Simulation summary

DFT (PBE) predicts that Cd substituting for Tl in Tl2PdCl4 (space group P4/mmm) (1 in 8) has a substitution energy of 1.0 eV.
RPBE gives Sb_Se in a sheet of HfSeTe (25% Sb) (remark: doubtful) a workfunction of 5.2 eV.
DFT (r2SCAN) predicts that a (001) slab of Co3Ni2 (space group C2/m) (3.9 Å film) has a workfunction of 4.3 eV.
DFT (PBEsol) gives a (010) slab of ditantalum pentoxide (Ta2O5) (space group Cmmm) (6.5 Å film) an ionisation energy of 5.6 eV.
DFT (PBEsol) gives CdHg3Se4 (space group P-43m) (remark: doubtful: it includes the strain energy of another functional's geometry) a mixing enthalpy with respect to F-43m HgSe and F-43m CdSe of 3.310 meV per atom.
r2SCAN+rVV10 gives a 2D slab of titanium disulphide (TiS2) (space group P-3m1) (3 layers) an ionisation energy of 6.1 eV.
DFT (PBE) gives Ni2PdPt (space group Pmmm) (remark: without LO-TO splitting) a highest optical phonon frequency at Γ of 235 cm^-1.
DFT (r2SCAN) gives a (11-20) slab of AsBiInSb (space group R3m) (6.2 Å film) (remark: doubtful) a N(E) within ~0.2 eV of EF of 0.498 states/eV per atom.
DFT (PBEsol) gives a (110) slab of FeMnTiV (space group P4mm) (8.1 Å film) (remark: doubtful) a surface energy of 3.1 J m⁻².
PBE+D3(BJ) gives a 2D slab of cadmium dichloride (CdCl2) (space group R-3m) (4 layers) (remark: doubtful) a harmonic mean of the directional hole effective masses of 4.818 m0.
DFT (PBE) gives V_C^{×} in CN3Ti4 (space group Cmmm) (32-atom cell) a N(E) within ~0.4 eV of EF of 0.390 states/eV per atom.
PW91 gives a 2D slab of Ga4S3Te (remark: doubtful) an ionisation energy of 5.8 eV.
DFT (PBEsol) predicts that a (110) slab of BFeNi (space group Fmmm) (3.6 Å film) has a surface energy of 2.7 J m⁻².
DFT (PBEsol) gives a (11-20) slab of AlBN2 (space group R3m) (5.7 Å film) (remark: doubtful: the cells may differ in a second way, such as a distortion that only some of them made, so their differences needn't come from the stated change) an ionisation energy of 5.3 eV.
vdW-DF-cx gives CuFe (space group P4/mmm) a volume per atom of 11 Å³/atom.
In the lab, MgO (Fm-3m) shows an electron affinity of 1 eV. DFT (PBEsol) gives a (110) slab of magnesium monoxide (MgO) (space group Fm-3m) (16.5 Å film) an electron affinity (EA) of 2.7 eV.
In the lab, Na3Sb (P63/mmc) shows a band gap of 1.1 eV (hexagonal, n-type photocathode). HSE06@PBE gives Na3As-type trisodium antimonide a calculated largest energy gap near the Fermi level of 1.001 eV and a calculated electronic gap between occupied and empty levels of 1.001 eV.
Measurements on InP (F-43m) find a = 5.869 Å (sphalerite, 298 K). DFT (r2SCAN) predicts that zinc-blende indium monophosphide has a unit-cell edge length a of 5.905 Å.
HSE06@PBE predicts that a (001)-cut slab of common salt (NaCl) (about 14 Å thick, with K for the outermost Na) has an ionisation energy of 6.6 eV.
DFT (PBEsol) gives V_Al^{×} (next to 2 As and 2 Sb) in Al5As3PSb (space group P1) (30-atom cell) an average outward displacement of the defect's nearest neighbors of -0.320 Å and a greatest distance moved by any host atom of 0.542 Å.
PBEsol+D3 gives a (11-20) slab of AsIn2P (space group R3m) (8.5 Å film) an ionisation energy of 5.0 eV.
DFT (PBEsol) predicts that Ge18Si23P (space group Cm) has a unit-cell edge length a of 6.781 Å, a b-axis lattice constant of 11.73 Å and a c of 22.32 Å.
DFT (LDA) gives Sb_S (next to 3 W) in NbS4W (space group P-6m2) (1 in 16) a N(E) within ~0.4 eV of EF of 0.487 states/eV per atom.
DFT (PBEsol) predicts that a (11-20) slab of nickel(II) metaphosphate (NiP2O6) (space group P-31m) (6.7 Å film) (remark: not the ground state) has an ionisation energy of 7.0 eV.